Hg$_3$STe$_2$ (Cmc2$_1$), (100) facet, 20.0 Å thick layer by r2SCAN meta-GGA => average distance from each atom to its closest neighbor 2.648 angstrom, distance between the top and bottom atomic planes of the slab 18.32 angstrom, minimum interatomic distance 2.527 angstrom
ordered InP$_{0.75}$As$_{0.25}$ (Pmm2), Sb at the As position (Sb$_{\mathrm{As}}$), 1 out of 4 by PET-OMat-S (machine-learned potential) => substitution energy E$_{sub}$ 0.48 eV
PdSi$_3$P$_4$ (I$\bar{4}$2m), Bi at the Si position (Bi$_{\mathrm{Si}}$) (site 2 of 2), 1 out of 12 by DFT (PBEsol) => substitution energy E$_{sub}$ 1.70 eV
ordered Cd$_{0.2}$Hg$_{0.8}$Se$_{0.4}$Te$_{0.6}$ (R3m), (11$\bar{2}$0) facet, 6.8 Å thick layer by DFT-LDA => surface energy σ 0.37 J/m2
HfScP$_2$ (R$\bar{3}$m), (10$\bar{1}$0) facet, 5.3 Å thick layer by r2SCAN meta-GGA => surface energy σ 2.10 J/m2
Au$_2$PdMg$_4$ (R$\bar{3}$m), (0001) facet, 7.3 Å thick layer by r2SCAN+SOC => surface energy σ 0.88 J/m2
RbSe (P31m), Bi at the Se position (Bi$_{\mathrm{Se}}$) (site 2 of 2), 1 out of 18 by r2SCAN meta-GGA => substitution energy E$_{sub}$ 1.97 eV
Ga$_2$Au$_8$Sb (C2/m), (110) facet, 3.7 Å thick layer by BEEF-vdW (remark: doubtful: it includes the strain energy of another functional's geometry) => surface energy σ 0.67 J/m2
Pb$_2$CsF$_5$ (I4/mmm), (100) facet, 9.4 Å thick layer by DFT (PBEsol) (remark: doubtful: the cells may differ in a second way, such as a distortion that only some of them made, so their differences needn't come from the stated change) => surface energy σ 0.15 J/m2
La2Rh2Au (P4/mbm) by HSE06 hybrid DFT (remark: doubtful: it includes the strain energy of another functional's geometry) => ΔE$_f$ -0.85 eV/atom
Nb$_2$AlScO$_8$ (Cm), neutral O vacancy (V$_{\mathrm{O}}$) (site 3 of 8), 36-atom cell, chemical potentials of the pure elements by HSE06 hybrid DFT => formation energy E$_f$ 6.00 eV
ZnPdTi$_4$ (P4/mmm) by DFT (PBEsol) => DOS near E$_F$ (about ±0.4 eV) 0.754 states/eV per atom, polycrystalline shear modulus in the Voigt-Reuss-Hill approximation 57.78 GPa, polycrystalline Young's modulus (Hill) 152.0 GPa, c$_{11}$ 204.3 GPa, c$_{12}$ 97.66 GPa, c$_{13}$ 122.9 GPa
MoSc$_3$N$_4$ (P2/c), S at the N position (S$_{\mathrm{N}}$) (next to 1 Mo and 5 Sc), 1 out of 16 by r2SCAN+SOC => DOS near E$_F$ (about ±0.4 eV) 0.203 states/eV per atom
UK$_2$O$_4$ (I4/mmm), (001) facet, 13.2 Å thick layer by DFT (PBEsol) => surface energy σ 0.21 J/m2
LaNbO4 (P2/c), (010) surface, 11.3 Å film by HSEsol+SOC => electron affinity χ 2.73 eV
monoclinic NaOH, neutral O vacancy (V$_{\mathrm{O}}$), 24-atom host supercell by WC => computed widest DOS gap near the Fermi level E$_F$ 3.477 eV, computed gap between the highest occupied and lowest unoccupied levels 3.477 eV
RuB (P$\bar{6}$m2), Co at the Ru position (Co$_{\mathrm{Ru}}$), 1 out of 18 by r2SCAN meta-GGA => DOS near E$_F$ (about ±0.4 eV) 0.301 states/eV per atom
MgSrBa$_2$O (P4/mmm), neutral Ba on the Mg site (Ba$_{\mathrm{Mg}}$), 30-atom cell, chemical potentials of the pure elements by DFT-LDA (remark: doubtful: it includes the strain energy of another functional's geometry) => formation energy E$_f$ 1.00 eV
NaHF2 (Pnnm), (001) surface, 5.2 Å film by DFT (PBEsol) => electron affinity χ 1.36 eV
SnPdTi$_6$ (Pm$\bar{3}$), neutral Sn vacancy (V$_{\mathrm{Sn}}$), 32-atom host supercell by OFR2 => DOS near E$_F$ (about ±0.4 eV) 1.299 states/eV per atom
PbRuO3 (P21/m) by r2SCAN meta-GGA (remark: doubtful) => direction-averaged hole mass m$_h$ (harmonic mean) 0.830 m₀
CuRuNb (I4mm) by SevenNet-l3i5 (machine-learned potential) => compression modulus 202 GPa
KP (P2$_1$2$_1$2$_1$), (100) facet, 9.0 Å thick layer by HSE06 hybrid DFT => ionization potential 2.70 eV
Ir$_2$Fe (P$\bar{3}$m1) by vdW-DF-cx => net spin moment 0.83 μ_B/atom